Computed values

- KGaSiS4 in I-4, I-4 order with 100% unlike pairs: DFT (PBEsol) volume 24.5 Å³/atom